Relaxed structures from a DFT study of the reaction O-H* + O-Ge(OH)3* → (O)2Ge(OH)2* + H2O (condensation; following O-H* + GeCl4 → O-GeCl3* + HCl and then O-GeCl3* + H2O → O-GeCl2(OH)* + HCl and then O-GeCl2(OH)* + H2O → O-GeCl(OH)2* + HCl and then O-GeCl(OH)2* + H2O → O-Ge(OH)3* + HCl; the grafted Ge is bonded to one O and two OH of the surface) on hydroxylated α-Al2O3(0001), with 15.3 bridging OH per nm²

They can include metastable forms, forms that only their symmetry keeps from distorting, and reference structures, such as a clean host or a free molecule. Many lattices were held, and may come from another functional. Learned potentials proposed many of the starting structures, and made any amorphous part.

A slab (49 Al, 3 Cl, 1 Ge, 20 H and 84 O atoms), relaxed in r2SCAN+rVV10 with the first 35 atoms held:
157
Lattice="12.5758 0 0 -6.2879 10.891 0 0 0 22.5" pbc="T T F"
Al 0.001 0 6
Al 8.085 1.556 6
Al 3.594 3.112 6
Al -0.897 4.668 6
Al 7.187 6.224 6
Al 2.696 7.78 6
Al -1.796 9.335 6
O 11.002 0.59 6.137
O 1.299 1.069 6.137
O 3.871 1.453 6.137
O 6.511 2.146 6.137
O 9.383 2.625 6.137
O -0.621 3.009 6.137
O 2.019 3.702 6.137
O 4.892 4.181 6.137
O 7.464 4.565 6.137
O -2.472 5.258 6.137
O 0.401 5.737 6.137
O 2.972 6.121 6.137
O 5.612 6.814 6.137
O -4.091 7.293 6.137
O -1.519 7.677 6.137
O 1.121 8.369 6.137
O 3.994 8.848 6.137
O 6.565 9.233 6.137
O -3.37 9.925 6.137
O -0.498 10.404 6.137
O 2.074 10.789 6.137
Al 5.391 1.038 7.002
Al 0.899 2.594 7.002
Al 8.984 4.149 7.002
Al 4.492 5.705 7.002
Al 0.001 7.261 7.002
Al -4.491 8.817 7.002
Al 3.594 10.373 7.002
Al 2.695 0.519 7.277
Al 10.779 2.075 7.278
Al 6.289 3.631 7.279
Al 1.797 5.187 7.279
Al -2.694 6.742 7.279
Al 5.391 8.299 7.28
Al 0.899 9.856 7.278
O 4.276 0.067 8.275
O 6.789 0.56 8.275
O 9.598 0.932 8.278
O -0.215 1.623 8.277
O 2.297 2.114 8.272
O 5.108 2.488 8.276
O 7.87 3.178 8.279
O 10.38 3.671 8.274
O 0.617 4.047 8.278
O 3.376 4.738 8.284
O 5.889 5.226 8.273
O 8.701 5.6 8.276
O -1.109 6.288 8.281
O 1.399 6.784 8.281
O 4.202 7.152 8.286
O 6.971 7.846 8.275
O -3.093 8.339 8.273
O -0.279 8.71 8.278
O 2.476 9.403 8.28
O 4.99 9.894 8.275
O -4.774 10.267 8.275
Al 0.002 -0.001 9.149
Al 3.596 3.107 9.146
Al -0.899 4.663 9.149
Al 7.186 6.221 9.147
Al -1.794 9.335 9.145
Al 8.086 1.556 9.152
Al 2.691 7.786 9.152
Al 5.391 1.038 9.606
Al 0.894 2.59 9.603
Al 8.982 4.15 9.607
Al 4.487 5.706 9.612
Al -0.001 7.264 9.61
Al -4.492 8.818 9.603
Al 3.592 10.378 9.607
O -0.626 3.238 10.448
O 2.215 3.577 10.448
O 5.804 6.7 10.448
O 8.361 0.121 10.463
O 11.188 0.481 10.461
O 1.112 0.964 10.46
O 3.872 1.675 10.459
O 6.699 2.033 10.464
O 9.199 2.521 10.463
O 4.709 4.074 10.46
O 7.464 4.789 10.458
O -2.282 5.148 10.46
O 0.23 5.645 10.484
O 2.946 6.343 10.493
O 8.298 7.187 10.456
O -1.526 7.9 10.451
O 1.309 8.25 10.485
O 3.805 8.742 10.452
O 6.565 9.459 10.453
O -3.186 9.815 10.457
O -0.684 10.3 10.453
Al 2.695 0.518 11.383
Al 10.785 2.08 11.385
Al 6.296 3.629 11.386
Al 1.811 5.145 11.373
Al -2.701 6.743 11.38
Al 5.403 8.3 11.371
Al 0.899 9.858 11.388
Al 12.552 0.018 11.72
Al 8.068 1.577 11.723
Al 3.586 3.123 11.713
Al -0.917 4.698 11.719
Al 7.165 6.244 11.715
Al 2.699 7.811 11.723
Al -1.824 9.359 11.705
O 0.639 4.236 12.511
O 4.251 7.316 12.502
O -0.28 8.884 12.533
O 6.94 0.442 12.603
H 4.821 0.601 12.643
O 9.612 1.108 12.564
O -0.418 1.546 12.617
O 2.443 2.008 12.6
H 0.352 2.141 12.621
O 5.119 2.655 12.564
O 7.663 3.099 12.623
O -2.032 3.565 12.606
H 8.415 3.718 12.648
O 3.173 4.654 12.6
O 6.038 5.113 12.598
H 3.926 5.273 12.617
O 8.706 5.768 12.558
O -1.325 6.224 12.616
H -0.62 6.893 12.6
O 6.769 7.768 12.612
O -2.944 8.227 12.598
H 7.526 8.379 12.641
O 2.278 9.32 12.633
O 5.134 9.778 12.589
O -4.767 10.438 12.556
O -2.222 10.878 12.616
H 3.032 9.937 12.67
O 1.601 6.733 12.799
H 7.301 0.16 13.448
H 2.82 1.728 13.439
H -1.653 3.29 13.446
H 0.87 4.225 13.443
H 6.414 4.841 13.44
H 4.455 7.45 13.43
H -2.562 7.956 13.438
H 5.473 9.488 13.44
H 9.777 1.352 13.475
H 5.285 2.905 13.474
H 8.878 6.019 13.466
H -0.16 9.113 13.458
H -4.593 10.661 13.471
Ge 1.666 6.749 14.513
Cl 0.187 8.012 15.446
Cl 1.285 4.857 15.476
Cl 3.485 7.392 15.472

A slab (49 Al, 3 Cl, 1 Ge, 20 H and 84 O atoms), relaxed in r2SCAN+rVV10 with the first 35 atoms held:
157
Lattice="12.5758 0 0 -6.2879 10.891 0 0 0 22.5" pbc="T T F"
Al 0.001 0 6
Al 8.085 1.556 6
Al 3.594 3.112 6
Al -0.897 4.668 6
Al 7.187 6.224 6
Al 2.696 7.78 6
Al -1.796 9.335 6
O 11.002 0.59 6.137
O 1.299 1.069 6.137
O 3.871 1.453 6.137
O 6.511 2.146 6.137
O 9.383 2.625 6.137
O -0.621 3.009 6.137
O 2.019 3.702 6.137
O 4.892 4.181 6.137
O 7.464 4.565 6.137
O -2.472 5.258 6.137
O 0.401 5.737 6.137
O 2.972 6.121 6.137
O 5.612 6.814 6.137
O -4.091 7.293 6.137
O -1.519 7.677 6.137
O 1.121 8.369 6.137
O 3.994 8.848 6.137
O 6.565 9.233 6.137
O -3.37 9.925 6.137
O -0.498 10.404 6.137
O 2.074 10.789 6.137
Al 5.391 1.038 7.002
Al 0.899 2.594 7.002
Al 8.984 4.149 7.002
Al 4.492 5.705 7.002
Al 0.001 7.261 7.002
Al -4.491 8.817 7.002
Al 3.594 10.373 7.002
Al 2.695 0.518 7.277
Al 10.779 2.074 7.279
Al 6.29 3.631 7.278
Al 1.797 5.187 7.279
Al -2.695 6.743 7.279
Al 5.391 8.299 7.282
Al 0.899 9.856 7.278
O 4.277 0.068 8.275
O 6.79 0.562 8.275
O 9.599 0.932 8.278
O -0.214 1.622 8.28
O 2.296 2.113 8.274
O 5.108 2.488 8.276
O 7.87 3.179 8.279
O 10.382 3.67 8.275
O 0.617 4.046 8.28
O 3.375 4.735 8.284
O 5.887 5.224 8.274
O 8.701 5.599 8.274
O -1.109 6.288 8.281
O 1.399 6.783 8.28
O 4.201 7.149 8.287
O 6.97 7.846 8.275
O -3.092 8.34 8.271
O -0.278 8.711 8.277
O 2.475 9.404 8.278
O 4.99 9.895 8.275
O -4.775 10.268 8.276
Al 3.596 3.106 9.141
Al -0.898 4.663 9.146
Al 7.185 6.222 9.145
Al -1.793 9.336 9.142
Al 8.089 1.557 9.154
Al 2.691 7.787 9.152
Al 6.289 10.887 9.157
Al 5.396 1.039 9.606
Al 0.892 2.585 9.604
Al 8.982 4.15 9.606
Al 4.486 5.706 9.614
Al 0.003 7.266 9.608
Al -4.495 8.821 9.604
Al 3.593 10.376 9.61
O 8.308 7.187 10.446
O -1.521 7.902 10.449
O 3.805 8.738 10.448
O 8.362 0.123 10.461
O 11.189 0.481 10.465
O 1.112 0.964 10.466
O 3.873 1.674 10.457
O 6.698 2.039 10.465
O 9.2 2.522 10.463
O -0.62 3.24 10.458
O 2.207 3.573 10.458
O 4.701 4.073 10.464
O 7.466 4.792 10.456
O -2.281 5.15 10.455
O 0.229 5.645 10.484
O 2.939 6.325 10.492
O 5.804 6.7 10.452
O 1.312 8.245 10.482
O 6.563 9.46 10.455
O -3.184 9.816 10.455
O -0.679 10.3 10.452
Al 2.692 0.515 11.382
Al 10.785 2.076 11.389
Al 6.297 3.644 11.391
Al 1.797 5.138 11.366
Al -2.693 6.749 11.375
Al 5.402 8.296 11.398
Al 0.908 9.853 11.386
Al 12.547 0.009 11.735
Al 8.065 1.583 11.724
Al 3.6 3.111 11.7
Al -0.93 4.698 11.713
Al 7.188 6.257 11.707
Al 2.724 7.795 11.718
Al -1.818 9.361 11.7
O -0.277 8.888 12.538
O 6.943 0.442 12.605
H 4.835 0.596 12.635
O 9.607 1.11 12.565
O -0.422 1.543 12.625
O 2.466 2.005 12.618
O 5.129 2.661 12.565
O 7.659 3.108 12.623
O -2.04 3.563 12.604
O 0.613 4.258 12.562
O 3.189 4.656 12.571
O 6.039 5.146 12.584
O 8.72 5.768 12.552
O -1.325 6.224 12.611
H 4.467 6.419 12.644
H -0.613 6.885 12.615
O 4.257 7.363 12.56
O 6.799 7.778 12.595
O -2.937 8.23 12.593
H 7.55 8.395 12.621
O 2.282 9.312 12.622
O 5.117 9.773 12.58
O -4.762 10.442 12.556
O -2.214 10.879 12.614
H 0.344 2.141 12.651
H 8.411 3.726 12.655
H 3.043 9.92 12.677
O 1.625 6.753 12.821
H 7.316 0.162 13.447
H 2.874 1.666 13.421
H -1.661 3.284 13.442
H -2.558 7.959 13.435
H 5.351 9.408 13.439
H 9.778 1.343 13.478
H 5.326 2.89 13.474
H 0.71 4.46 13.496
H 2.865 4.507 13.464
H 6.363 4.912 13.457
H 8.885 6.026 13.46
H -0.186 9.151 13.457
H -4.598 10.637 13.479
Ge 1.77 6.991 14.516
Cl 0.036 7.89 15.432
Cl 1.772 5.016 15.461
Cl 3.396 7.977 15.459

A slab (49 Al, 3 Cl, 1 Ge, 20 H and 84 O atoms), relaxed in r2SCAN+rVV10 with the first 35 atoms held:
157
Lattice="12.5758 0 0 -6.2879 10.891 0 0 0 22.5" pbc="T T F"
Al 0.001 0 6
Al 8.085 1.556 6
Al 3.594 3.112 6
Al -0.897 4.668 6
Al 7.187 6.224 6
Al 2.696 7.78 6
Al -1.796 9.335 6
O 11.002 0.59 6.137
O 1.299 1.069 6.137
O 3.871 1.453 6.137
O 6.511 2.146 6.137
O 9.383 2.625 6.137
O -0.621 3.009 6.137
O 2.019 3.702 6.137
O 4.892 4.181 6.137
O 7.464 4.565 6.137
O -2.472 5.258 6.137
O 0.401 5.737 6.137
O 2.972 6.121 6.137
O 5.612 6.814 6.137
O -4.091 7.293 6.137
O -1.519 7.677 6.137
O 1.121 8.369 6.137
O 3.994 8.848 6.137
O 6.565 9.233 6.137
O -3.37 9.925 6.137
O -0.498 10.404 6.137
O 2.074 10.788 6.137
Al 5.39 1.038 7.002
Al 0.899 2.594 7.002
Al 8.984 4.149 7.002
Al 4.492 5.705 7.002
Al 0.001 7.261 7.002
Al -4.49 8.817 7.002
Al 3.594 10.373 7.002
Al 2.695 0.516 7.28
Al 10.778 2.072 7.28
Al 6.292 3.63 7.278
Al 1.797 5.191 7.275
Al -2.695 6.744 7.278
Al 5.391 8.299 7.279
Al 0.899 9.855 7.28
O 4.274 0.071 8.285
O 6.785 0.56 8.28
O 9.598 0.932 8.28
O -0.216 1.625 8.284
O 2.294 2.117 8.282
O 5.107 2.489 8.281
O 7.872 3.174 8.282
O 10.386 3.663 8.279
O 0.614 4.042 8.282
O 3.379 4.731 8.275
O 5.892 5.221 8.275
O 8.703 5.594 8.275
O -1.115 6.292 8.273
O 1.398 6.785 8.276
O 4.212 7.155 8.269
O 6.974 7.844 8.274
O -3.094 8.341 8.272
O -0.284 8.715 8.278
O 2.476 9.404 8.278
O 4.99 9.895 8.274
O -4.776 10.269 8.277
Al 3.599 3.111 9.136
Al -0.906 4.67 9.143
Al 7.196 6.22 9.15
Al 8.087 1.55 9.16
Al 2.702 7.788 9.154
Al -1.801 9.336 9.158
Al 6.285 10.886 9.152
Al 5.389 1.033 9.616
Al 0.892 2.583 9.601
Al 8.98 4.139 9.614
Al 4.513 5.71 9.59
Al -0.01 7.282 9.601
Al -4.494 8.813 9.607
Al 3.587 10.371 9.616
O 0.206 5.632 10.438
O 2.984 6.346 10.417
O 5.814 6.695 10.441
O -1.53 7.907 10.447
O 8.355 0.121 10.465
O 11.185 0.476 10.468
O 1.103 0.96 10.468
O 3.853 1.685 10.466
O 6.691 2.035 10.471
O 9.205 2.516 10.477
O -0.593 3.23 10.502
O 2.199 3.611 10.465
O 4.695 4.081 10.474
O 7.461 4.781 10.461
O -2.279 5.131 10.453
O 8.306 7.18 10.454
O 1.307 8.241 10.476
O 3.801 8.737 10.453
O 6.558 9.448 10.454
O -3.191 9.814 10.463
O -0.688 10.296 10.472
Al 1.803 5.25 11.241
Al 2.679 0.509 11.385
Al 10.789 2.065 11.418
Al 6.296 3.626 11.405
Al -2.69 6.74 11.375
Al 5.388 8.275 11.382
Al 0.902 9.848 11.406
Al 8.065 1.571 11.734
Al 3.585 3.126 11.695
Al -0.907 4.689 11.716
Al 7.174 6.236 11.717
Al -1.821 9.363 11.735
Al 6.243 10.857 11.721
Al 2.673 7.785 11.755
O 8.716 5.753 12.549
O 4.241 7.294 12.486
O 4.035 0.01 12.613
O 6.927 0.444 12.599
O 9.606 1.107 12.574
O 2.352 2.08 12.568
O 5.088 2.663 12.577
O 7.654 3.095 12.628
O -1.981 3.552 12.626
O 3.194 4.686 12.637
O 6.021 5.116 12.584
H 3.965 5.301 12.629
O -1.318 6.212 12.56
O 1.612 6.58 12.616
O 6.772 7.755 12.607
O -2.944 8.22 12.602
H 7.531 8.361 12.641
O -0.278 8.871 12.555
O 2.261 9.307 12.628
O 5.112 9.74 12.586
O -4.772 10.449 12.556
H 4.79 0.621 12.664
O -0.45 1.46 12.666
H 1.074 3.439 12.731
H 8.391 3.729 12.663
O 0.715 4.345 12.661
H -0.594 6.853 12.65
H 3.027 9.906 12.676
H 0.402 1.898 12.769
H 4.362 7.328 13.443
H 7.243 0.171 13.464
H 9.776 1.311 13.495
H 2.594 1.937 13.493
H 5.232 2.882 13.5
H -1.649 3.334 13.501
H 6.31 4.896 13.474
H 8.901 5.969 13.464
H -2.583 7.944 13.451
H -0.053 8.924 13.486
H 5.409 9.454 13.454
H -4.568 10.583 13.482
Ge 1.812 5.496 14.057
Cl 1.996 3.572 15.227
Cl 3.447 6.473 15.233
Cl 0.138 6.261 15.259

A slab (49 Al, 2 Cl, 1 Ge, 21 H and 85 O atoms), relaxed in r2SCAN+rVV10 with the first 35 atoms held:
158
Lattice="12.5758 0 0 -6.2879 10.891 0 0 0 22.5" pbc="T T F"
Al 0.001 0 6
Al 8.085 1.556 6
Al 3.594 3.112 6
Al -0.897 4.668 6
Al 7.187 6.224 6
Al 2.696 7.78 6
Al -1.796 9.335 6
O 11.002 0.59 6.137
O 1.299 1.069 6.137
O 3.871 1.453 6.137
O 6.511 2.146 6.137
O 9.383 2.625 6.137
O -0.621 3.009 6.137
O 2.019 3.702 6.137
O 4.892 4.181 6.137
O 7.464 4.565 6.137
O -2.472 5.258 6.137
O 0.401 5.737 6.137
O 2.972 6.121 6.137
O 5.612 6.814 6.137
O -4.091 7.293 6.137
O -1.519 7.677 6.137
O 1.121 8.369 6.137
O 3.994 8.848 6.137
O 6.565 9.233 6.137
O -3.37 9.925 6.137
O -0.498 10.404 6.137
O 2.074 10.788 6.137
Al 5.39 1.038 7.002
Al 0.899 2.594 7.002
Al 8.984 4.149 7.002
Al 4.492 5.705 7.002
Al 0.001 7.261 7.002
Al -4.49 8.817 7.002
Al 3.594 10.373 7.002
Al 2.694 0.516 7.28
Al 10.778 2.072 7.281
Al 6.292 3.63 7.278
Al 1.797 5.19 7.274
Al -2.695 6.744 7.278
Al 5.391 8.299 7.279
Al 0.899 9.855 7.28
O 4.273 0.071 8.285
O 6.785 0.56 8.28
O 9.598 0.932 8.279
O -0.216 1.624 8.285
O 2.294 2.116 8.281
O 5.107 2.488 8.281
O 7.872 3.174 8.282
O 10.386 3.663 8.28
O 0.613 4.042 8.281
O 3.379 4.73 8.273
O 5.892 5.222 8.276
O 8.703 5.595 8.276
O -1.116 6.292 8.273
O 1.397 6.785 8.274
O 4.214 7.155 8.268
O 6.974 7.844 8.276
O -3.095 8.341 8.273
O -0.285 8.716 8.277
O 2.477 9.404 8.277
O 4.99 9.894 8.275
O -4.777 10.269 8.278
Al 3.598 3.112 9.134
Al -0.905 4.671 9.145
Al 8.087 1.551 9.159
Al 7.196 6.221 9.151
Al 2.702 7.787 9.152
Al -1.801 9.336 9.158
Al 6.284 10.884 9.154
Al 5.388 1.034 9.616
Al 0.891 2.582 9.601
Al 8.982 4.141 9.614
Al 4.513 5.712 9.589
Al -0.01 7.283 9.6
Al -4.496 8.813 9.609
Al 3.588 10.37 9.617
O 0.204 5.63 10.435
O 2.983 6.347 10.408
O 5.812 6.696 10.448
O -1.53 7.906 10.448
O 8.356 0.123 10.464
O 11.186 0.475 10.469
O 1.104 0.96 10.47
O 3.851 1.686 10.467
O 6.69 2.036 10.471
O 9.205 2.517 10.477
O -0.592 3.229 10.503
O 2.197 3.61 10.463
O 4.696 4.08 10.47
O 7.462 4.782 10.461
O -2.278 5.13 10.457
O 8.306 7.18 10.456
O 1.307 8.248 10.467
O 3.802 8.736 10.458
O 6.557 9.447 10.459
O -3.192 9.813 10.465
O -0.69 10.297 10.471
Al 1.801 5.252 11.237
Al 2.68 0.509 11.385
Al 10.79 2.065 11.416
Al 6.295 3.627 11.401
Al -2.687 6.737 11.376
Al 5.384 8.272 11.4
Al 0.9 9.85 11.402
Al 8.065 1.573 11.733
Al 3.582 3.128 11.691
Al -0.9 4.687 11.722
Al 7.175 6.237 11.718
Al 2.671 7.79 11.749
Al -1.822 9.363 11.736
Al 6.243 10.856 11.723
O 4.228 7.302 12.506
O 4.035 0.011 12.614
O 6.925 0.447 12.597
O 9.606 1.108 12.574
O 2.353 2.085 12.577
O 5.085 2.666 12.576
O 7.653 3.097 12.627
O -1.98 3.551 12.628
O 3.194 4.696 12.616
O 6.022 5.116 12.586
H 3.975 5.298 12.615
O 8.717 5.751 12.552
O -1.314 6.21 12.567
O 1.598 6.59 12.584
H -0.583 6.846 12.648
O 6.774 7.753 12.615
O -2.941 8.218 12.606
H 7.533 8.361 12.643
O -0.277 8.875 12.553
O 2.257 9.312 12.625
O 5.113 9.744 12.592
O -4.77 10.45 12.557
H 4.793 0.62 12.664
O -0.446 1.464 12.664
H 0.408 1.905 12.746
H 8.391 3.73 12.66
O 0.719 4.35 12.672
H 3.024 9.909 12.672
H 1.083 3.447 12.752
H -2.569 7.939 13.448
H 7.247 0.166 13.458
H 9.774 1.321 13.493
H 2.61 1.936 13.496
H 5.225 2.892 13.497
H -1.639 3.325 13.498
H 6.33 4.881 13.466
H 8.901 5.978 13.465
H 4.289 7.27 13.47
H -0.046 8.916 13.483
H 5.407 9.45 13.458
H -4.568 10.59 13.483
Ge 1.869 5.554 14.038
O 3.266 6.406 14.804
Cl 2.104 3.649 15.264
Cl 0.214 6.323 15.287
H 3.262 6.219 15.748

A slab (49 Al, 2 Cl, 1 Ge, 21 H and 85 O atoms), relaxed in r2SCAN+rVV10 with the first 35 atoms held:
158
Lattice="12.5758 0 0 -6.2879 10.891 0 0 0 22.5" pbc="T T F"
Al 0.001 0 6
Al 8.085 1.556 6
Al 3.594 3.112 6
Al -0.897 4.668 6
Al 7.187 6.224 6
Al 2.696 7.78 6
Al -1.796 9.335 6
O 11.002 0.59 6.137
O 1.299 1.069 6.137
O 3.871 1.453 6.137
O 6.511 2.146 6.137
O 9.383 2.625 6.137
O -0.621 3.009 6.137
O 2.019 3.702 6.137
O 4.892 4.181 6.137
O 7.464 4.565 6.137
O -2.472 5.258 6.137
O 0.401 5.737 6.137
O 2.972 6.121 6.137
O 5.612 6.814 6.137
O -4.091 7.293 6.137
O -1.519 7.677 6.137
O 1.121 8.369 6.137
O 3.994 8.848 6.137
O 6.565 9.233 6.137
O -3.37 9.925 6.137
O -0.498 10.404 6.137
O 2.074 10.788 6.137
Al 5.39 1.038 7.002
Al 0.899 2.594 7.002
Al 8.984 4.149 7.002
Al 4.492 5.705 7.002
Al 0.001 7.261 7.002
Al -4.49 8.817 7.002
Al 3.594 10.373 7.002
Al 2.695 0.516 7.28
Al 10.777 2.072 7.281
Al 6.293 3.629 7.279
Al 1.797 5.19 7.273
Al -2.695 6.745 7.278
Al 5.391 8.299 7.278
Al 0.898 9.856 7.281
O 4.272 0.073 8.281
O 6.785 0.563 8.278
O 9.598 0.932 8.281
O -0.215 1.622 8.284
O 2.294 2.117 8.282
O 5.107 2.49 8.282
O 7.873 3.175 8.284
O 10.386 3.665 8.284
O 0.615 4.04 8.279
O 3.379 4.73 8.275
O 5.893 5.221 8.277
O 8.706 5.595 8.28
O -1.118 6.291 8.271
O 1.397 6.783 8.274
O 4.213 7.154 8.267
O 6.976 7.843 8.277
O -3.094 8.34 8.273
O -0.287 8.713 8.279
O 2.476 9.404 8.277
O 4.991 9.894 8.273
O -4.776 10.268 8.276
Al 3.599 3.111 9.138
Al -0.903 4.672 9.137
Al 2.699 7.788 9.149
Al 8.086 1.551 9.165
Al 7.2 6.22 9.151
Al -1.802 9.338 9.16
Al 6.286 10.882 9.15
Al 5.389 1.035 9.616
Al 0.893 2.58 9.598
Al 8.983 4.142 9.62
Al 4.514 5.71 9.588
Al -0.018 7.282 9.604
Al -4.488 8.809 9.609
Al 3.584 10.371 9.616
O 0.199 5.623 10.421
O 2.989 6.349 10.412
O 5.813 6.696 10.443
O 3.807 8.734 10.446
O 8.354 0.123 10.463
O 11.188 0.471 10.467
O 1.107 0.96 10.47
O 3.851 1.692 10.468
O 6.69 2.038 10.473
O 9.204 2.517 10.481
O -0.597 3.222 10.495
O 2.198 3.614 10.464
O 4.694 4.085 10.478
O 7.464 4.782 10.466
O -2.278 5.137 10.476
O 8.309 7.179 10.468
O -1.538 7.893 10.454
O 1.304 8.241 10.472
O 6.561 9.446 10.455
O -3.188 9.81 10.46
O -0.692 10.299 10.458
Al 1.795 5.26 11.222
Al 2.69 0.505 11.38
Al 10.785 2.054 11.412
Al 6.296 3.625 11.406
Al -2.688 6.739 11.416
Al 5.389 8.275 11.382
Al 0.896 9.849 11.418
Al 8.059 1.562 11.745
Al 3.583 3.138 11.699
Al -0.905 4.667 11.702
Al 7.166 6.236 11.714
Al 2.683 7.794 11.742
Al -1.798 9.355 11.732
Al 6.249 10.856 11.718
O 4.24 7.287 12.498
O 4.039 0.007 12.601
O 6.909 0.443 12.587
O 9.607 1.099 12.569
O 2.351 2.09 12.579
O 5.083 2.67 12.579
O 7.651 3.092 12.634
O -1.971 3.53 12.634
O 0.722 4.335 12.631
O 6.02 5.114 12.588
H 3.94 5.322 12.649
O 8.693 5.761 12.583
O -1.286 6.186 12.557
O 1.589 6.605 12.578
O 6.771 7.756 12.612
O -2.934 8.223 12.614
H 7.526 8.368 12.632
O -0.27 8.943 12.602
O 2.284 9.315 12.604
O 5.118 9.739 12.585
H 3.044 9.92 12.648
O -4.766 10.449 12.555
H 4.802 0.608 12.664
O -0.446 1.456 12.667
H 1.104 3.436 12.701
H 8.391 3.722 12.676
O 3.176 4.699 12.65
H -0.047 8.006 12.699
H 0.407 1.896 12.764
H 7.131 0.086 13.452
H 9.77 1.281 13.495
H 2.607 1.926 13.496
H 5.24 2.881 13.501
H -1.6 3.259 13.479
H 6.334 4.878 13.465
H 8.801 6.053 13.49
H -1.03 6.257 13.493
H 4.339 7.373 13.452
H -2.587 8.06 13.495
H 5.419 9.457 13.453
H -4.561 10.591 13.48
Ge 1.718 5.526 14.014
O 0.181 6.082 14.793
Cl 1.884 3.631 15.268
Cl 3.225 6.584 15.269
H 0.116 5.708 15.678

A slab (49 Al, 2 Cl, 1 Ge, 21 H and 85 O atoms), relaxed in r2SCAN+rVV10 with the first 35 atoms held:
158
Lattice="12.5758 0 0 -6.2879 10.891 0 0 0 22.5" pbc="T T F"
Al 0.001 0 6
Al 8.085 1.556 6
Al 3.594 3.112 6
Al -0.897 4.668 6
Al 7.187 6.224 6
Al 2.696 7.78 6
Al -1.796 9.335 6
O 11.002 0.59 6.137
O 1.299 1.069 6.137
O 3.871 1.453 6.137
O 6.511 2.146 6.137
O 9.383 2.625 6.137
O -0.621 3.009 6.137
O 2.019 3.702 6.137
O 4.892 4.181 6.137
O 7.464 4.565 6.137
O -2.472 5.258 6.137
O 0.401 5.737 6.137
O 2.972 6.121 6.137
O 5.612 6.814 6.137
O -4.091 7.293 6.137
O -1.519 7.677 6.137
O 1.121 8.369 6.137
O 3.994 8.848 6.137
O 6.565 9.233 6.137
O -3.37 9.925 6.137
O -0.498 10.404 6.137
O 2.074 10.788 6.137
Al 5.39 1.038 7.002
Al 0.899 2.594 7.002
Al 8.984 4.149 7.002
Al 4.492 5.705 7.002
Al 0.001 7.261 7.002
Al -4.49 8.817 7.002
Al 3.594 10.373 7.002
Al 2.695 0.516 7.28
Al 10.778 2.073 7.28
Al 6.292 3.63 7.278
Al 1.797 5.191 7.275
Al -2.695 6.744 7.278
Al 5.391 8.299 7.279
Al 0.899 9.855 7.281
O 4.274 0.071 8.286
O 6.785 0.56 8.28
O 9.598 0.931 8.28
O -0.215 1.623 8.284
O 2.294 2.115 8.281
O 5.107 2.487 8.281
O 7.871 3.174 8.282
O 10.385 3.663 8.278
O 0.614 4.042 8.28
O 3.379 4.731 8.274
O 5.892 5.221 8.274
O 8.703 5.595 8.275
O -1.116 6.293 8.272
O 1.398 6.786 8.275
O 4.212 7.155 8.27
O 6.974 7.845 8.275
O -3.094 8.342 8.273
O -0.284 8.716 8.279
O 2.476 9.404 8.279
O 4.99 9.895 8.275
O -4.776 10.269 8.279
Al 3.598 3.111 9.136
Al -0.906 4.67 9.142
Al 7.196 6.221 9.149
Al 8.087 1.55 9.159
Al 2.702 7.788 9.157
Al -1.801 9.336 9.159
Al 6.285 10.885 9.153
Al 5.388 1.034 9.617
Al 0.892 2.582 9.6
Al 8.981 4.14 9.614
Al 4.512 5.71 9.59
Al -0.011 7.283 9.6
Al -4.493 8.814 9.608
Al 3.587 10.37 9.616
O 0.205 5.635 10.433
O 2.981 6.346 10.418
O 5.814 6.696 10.441
O -1.529 7.908 10.449
O 8.356 0.12 10.465
O 11.186 0.475 10.469
O 1.105 0.962 10.474
O 3.852 1.684 10.472
O 6.691 2.035 10.472
O 9.205 2.516 10.475
O -0.597 3.229 10.493
O 2.202 3.608 10.457
O 4.698 4.078 10.469
O 7.462 4.782 10.461
O -2.279 5.132 10.454
O 8.307 7.181 10.455
O 1.306 8.239 10.48
O 3.8 8.736 10.455
O 6.558 9.449 10.456
O -3.191 9.814 10.466
O -0.688 10.297 10.473
Al 1.798 5.244 11.238
Al 2.68 0.51 11.394
Al 10.79 2.066 11.414
Al 6.297 3.626 11.403
Al -2.687 6.739 11.377
Al 5.387 8.274 11.383
Al 0.903 9.847 11.405
Al 8.066 1.571 11.733
Al 3.586 3.126 11.692
Al -0.902 4.688 11.715
Al 7.176 6.237 11.716
Al -1.82 9.363 11.736
Al 6.242 10.858 11.722
Al 2.669 7.779 11.763
O 4.242 7.295 12.49
O 4.036 0.009 12.618
O 6.93 0.444 12.601
O 9.608 1.108 12.573
O 2.352 2.094 12.584
O 5.089 2.663 12.577
O 7.655 3.095 12.628
O -1.982 3.552 12.622
O 0.718 4.339 12.624
O 3.208 4.695 12.614
O 6.022 5.117 12.581
H 3.979 5.31 12.594
O 8.717 5.753 12.551
O -1.314 6.21 12.565
O 1.617 6.572 12.636
O 6.773 7.755 12.608
O -2.942 8.219 12.606
H 7.532 8.36 12.64
O -0.277 8.872 12.558
O 2.262 9.306 12.629
O 5.113 9.741 12.589
O -4.772 10.452 12.559
H 4.79 0.623 12.669
O -0.447 1.464 12.666
H 1.069 3.434 12.717
H 8.392 3.73 12.662
H -0.583 6.844 12.656
H 3.03 9.902 12.674
H 0.408 1.901 12.75
H 4.364 7.32 13.447
H -2.572 7.939 13.449
H 7.259 0.168 13.461
H 9.777 1.319 13.492
H 2.584 1.997 13.517
H 5.23 2.896 13.496
H -1.645 3.334 13.495
H 6.305 4.9 13.473
H 8.901 5.974 13.465
H -0.055 8.948 13.488
H 5.413 9.448 13.454
H -4.566 10.586 13.485
Ge 1.866 5.448 14.044
O 2.067 3.819 14.824
Cl 0.171 6.121 15.313
Cl 3.475 6.462 15.25
H 1.779 3.918 15.739
